With DFT-r2SCAN, we obtain for a Si dangling bond (backed by two Si and one Ge, a model of the Pb1 centre) with added H near the interface of SiO₂ on Si₀.₇₅Ge₀.₂₅(001) with the in-plane lattice parameter of the Si₀.₇₅Ge₀.₂₅ fixed to that of Si (within Si₀.₇₅Ge₀.₂₅, 1.0 Å from interface no. 1) (remark: one site in one model; a lower structure may be missing; the same calculation in HSE06 missed its lab check) a binding energy (positive if bound) relative to interstitial H 8.3 Å into the Si0.75Ge0.25 (Fermi level at the VBM of Si0.75Ge0.25) of 2.28 eV, a binding energy (positive if bound) relative to interstitial H 8.3 Å into the Si0.75Ge0.25 (Fermi level at mid-gap of Si0.75Ge0.25) of 2.49 eV and a binding energy (positive if bound) relative to interstitial H 8.3 Å into the Si0.75Ge0.25 (Fermi level at the CBM of Si0.75Ge0.25) of 2.20 eV.

With DFT-r2SCAN, we obtain for S on Si's site with added H near the interface of pseudomorphic Si0.75Ge0.25 on Si(001) (within Si₀.₇₅Ge₀.₂₅, 3.3 Å from interface no. 1) (remark: one site in one model; not checked against measurements) a binding energy (positive if bound) relative to interstitial H 8.3 Å into the Si0.75Ge0.25 (Fermi level at the VBM of Si0.75Ge0.25) of 1.49 eV, a binding energy (positive if bound) relative to interstitial H 8.3 Å into the Si0.75Ge0.25 (Fermi level at mid-gap of Si0.75Ge0.25) of 1.70 eV and a binding energy (positive if bound) relative to interstitial H 8.3 Å into the Si0.75Ge0.25 (Fermi level at the CBM of Si0.75Ge0.25) of 1.31 eV.